DFT results

| Formula | Symmetry | Case | Theory | Remark | Result |
|---|---|---|---|---|---|
| CaYPd<sub>6</sub> | P-6m2 | neutral interstitial Ca (Ca<sub>i</sub>), 24-atom cell | hybrid DFT (HSE06) | - | density of electronic states g(E) within roughly 0.4 eV on either side of the Fermi level 0.244 states/eV per atom |
| ε-titanium monoxide | - | - | DFT-LDA | - | density of electronic states g(E) within roughly 0.4 eV on either side of the Fermi level 0.259 states/eV per atom |
| MgCd<sub>2</sub>Hg<sub>2</sub>O<sub>5</sub> | C2/m | - | vdW-DF-C09 | - | density of electronic states g(E) within roughly 0.4 eV on either side of the Fermi level 0.116 states/eV per atom |
| TiNi<sub>2</sub>Al | P6<sub>3</sub>/mmc | neutral antisite Ni on the Ti sublattice (Ni<sub>Ti</sub>), 32-atom cell | hybrid DFT (HSE06) | - | density of electronic states g(E) within roughly 0.4 eV on either side of the Fermi level 0.468 states/eV per atom |
| Zr5InPb3 | P63/mcm | Sc substituting for Zr (7-fold site), 1 in 20 | r²SCAN+SOC | - | density of electronic states g(E) within roughly 0.4 eV on either side of the Fermi level 0.677 states/eV per atom |
| Sc<sub>3</sub>InHf<sub>2</sub>N<sub>6</sub> | Pm | neutral vacant Hf site (Va<sub>Hf</sub>) (site 2 of 2), 24-atom cell | hybrid DFT (HSE06) | - | density of electronic states g(E) within roughly 0.4 eV on either side of the Fermi level 0.000 states/eV per atom |
| ordered W<sub>0.5</sub>Mo<sub>1.5</sub>C | P2 | neutral interstitial O (O<sub>i</sub>), 24-atom cell | hybrid DFT (HSE06) | - | density of electronic states g(E) within roughly 0.4 eV on either side of the Fermi level 0.451 states/eV per atom |
| SnPtS<sub>3</sub>Te | P3m1 | N-on-S substitution (N<sub>S</sub>) (site 2 of 3), 1 in 12 | rev-vdW-DF2 | - | density of electronic states g(E) within roughly 0.4 eV on either side of the Fermi level 0.408 states/eV per atom |
| Sc<sub>3</sub>MnAl<sub>3</sub>Si<sub>2</sub> | P31m | neutral vacant Sc site (Va<sub>Sc</sub>), 27-atom cell | DFT (PBEsol) | not the ground state | density of electronic states g(E) within roughly 0.4 eV on either side of the Fermi level 0.517 states/eV per atom; electron spin polarization in an energy window around E<sub>F</sub> -43.16 %; largest local magnetic moment (spin contribution) 2.584 Bohr magnetons |
| ZnGeH<sub>6</sub> | R-3 | Sb-on-Zn substitution (Sb<sub>Zn</sub>), 1 in 4 | SCAN | - | density of electronic states g(E) within roughly 0.4 eV on either side of the Fermi level 0.114 states/eV per atom |
| β-SrSi2 | I41/amd | - | hybrid DFT (HSE06) | - | density of electronic states g(E) within roughly 0.4 eV on either side of the Fermi level 0.248 states/eV per atom |
| NbW<sub>2</sub>Mo<sub>5</sub> | I4/mmm | - | HSE12 | - | density of electronic states g(E) within roughly 0.4 eV on either side of the Fermi level 0.356 states/eV per atom |
| La<sub>2</sub>AsSe | P4/mmm | Te-on-Se substitution (Te<sub>Se</sub>), 1 in 8 | HSEsol | - | density of electronic states g(E) within roughly 0.4 eV on either side of the Fermi level 0.302 states/eV per atom |
| AlB2-type magnesium diboride | P6/mmm | Ta-on-Mg substitution (Ta<sub>Mg</sub>), 1 in 18 | DFT (r2SCAN) | - | density of electronic states g(E) within roughly 0.4 eV on either side of the Fermi level 0.198 states/eV per atom |
| Si<sub>5</sub>C | P-4m2 | neutral vacant Si site (Va<sub>Si</sub>) (site 3 of 6), 48-atom cell | hybrid DFT (HSE06) | doubtful | density of electronic states g(E) within roughly 0.4 eV on either side of the Fermi level 0.098 states/eV per atom |
| ordered SrGa<sub>1.5</sub>Al<sub>2.5</sub> | C222 | Zn-on-Al substitution (Zn<sub>Al</sub>) (site 2 of 4), 1 in 15 | HSEsol | - | density of electronic states g(E) within roughly 0.4 eV on either side of the Fermi level 0.201 states/eV per atom |